We ran PBE on hcp La (space group P6<sub>3</sub>/mmc, #194) and found that its density is 6.126 g/cm³, its mean distance to the nearest neighbour is 3.750 Å, its lattice constant a is 3.775 Å, its lattice constant c is 6.103 Å and its mean distance from the La site to its 12 nearest neighbours is 3.762 Å. As measured, La (hexagonal, P63/mmc) has a density of 6.15 g/cm³.
We ran PBE on SnWO<sub>5</sub> (space group Pmn2<sub>1</sub>, #31) and found that its density is 6.259 g/cm³, its mean distance to the nearest neighbour is 1.900 Å, its lattice constant a is 3.817 Å, its lattice constant b is 3.893 Å, its lattice constant c is 13.66 Å and its mean distance from the Sn site to its first shell of neighbours is 1.955 Å.
When Hf2N2S (space group Immm) is calculated with PBEsol, the density is 8.555 g/cm³, the mean distance to the nearest neighbour is 2.213 Å, the lattice constant a is 3.477 Å, the lattice constant b is 4.111 Å, the lattice constant c is 11.33 Å and the shortest distance from Hf to another atom is 2.109 Å.
We ran r2SCAN on Pb<sub>4</sub>Nb<sub>2</sub>O<sub>9</sub> (space group P-3m1, #164) and found that its density is 8.048 g/cm³, its mean distance to the nearest neighbour is 2.118 Å, its lattice constant a is 5.829 Å, its lattice constant c is 8.124 Å and its mean distance from the Pb site to its first shell of neighbours is 2.678 Å.
We ran rev-vdW-DF2 on Sn<sub>6</sub>Te<sub>5</sub>Se (space group Amm2, #38) and found that its density is 6.378 g/cm³, its mean distance to the nearest neighbour is 2.913 Å, its lattice constant a is 13.55 Å, its lattice constant b is 4.465 Å, its lattice constant c is 12.30 Å and its mean distance from the Te site to its 5 nearest neighbours is 3.149 Å.
We ran PBEsol on SrCaRuTaO<sub>6</sub> (space group F-43m, #216) and found that its density is 6.840 g/cm³, its mean distance to the nearest neighbour is 2.131 Å, its lattice constant a is 7.890 Å and its mean distance from the Ru site to its 6 nearest neighbours is 1.980 Å.
When SnHfSi<sub>2</sub>O<sub>8</sub> (space group Cm, #8) is calculated with r2SCAN, the density is 6.600 g/cm³, the mean distance to the nearest neighbour is 1.824 Å, the lattice constant a is 9.036 Å, the lattice constant b is 5.957 Å, the lattice constant c is 9.853 Å and the β of the conventional cell is 114.0 °.
We ran PBE on V<sub>4</sub>AlSe<sub>8</sub> (space group F-43m, #216) and found that its density is 5.351 g/cm³, its mean distance to the nearest neighbour is 2.430 Å, its lattice constant a is 10.23 Å and its mean distance from the Se site to its first shell of neighbours is 2.546 Å.
We ran PBE on Sn<sub>2</sub>PbSi<sub>5</sub> (space group Cm, #8) and found that its density is 4.618 g/cm³, its mean distance to the nearest neighbour is 2.509 Å, its lattice constant a is 8.309 Å, its lattice constant b is 8.424 Å, its lattice constant c is 6.011 Å and its β of the conventional cell is 90.18 °.
When AlTaO<sub>4</sub> (space group Cmmm, #65) is calculated with r2SCAN, the density is 7.284 g/cm³, the mean distance to the nearest neighbour is 1.939 Å, the lattice constant a is 6.384 Å, the lattice constant b is 6.493 Å, the lattice constant c is 2.991 Å and the mean distance from the Al site to its 6 nearest neighbours is 1.932 Å. In the lab, AlTaO4 (alumotantite, Pbcn) shows a density of 7.47 g/cm³.
We ran LDA on MgPbSe<sub>2</sub> (space group R3m, #160) and found that its density is 5.314 g/cm³, its mean distance to the nearest neighbour is 2.626 Å, its lattice constant a is 4.205 Å, its lattice constant c is 23.84 Å and its mean distance from the Pb site to its 4 nearest neighbours is 2.909 Å.
We ran PBE on KSbN<sub>2</sub>O<sub>8</sub> (space group R-3, #148) and found that its density is 3.546 g/cm³, its mean distance to the nearest neighbour is 1.558 Å, its lattice constant a is 4.618 Å, its lattice constant c is 24.11 Å and its mean distance from the N site to its 4 nearest neighbours is 1.411 Å.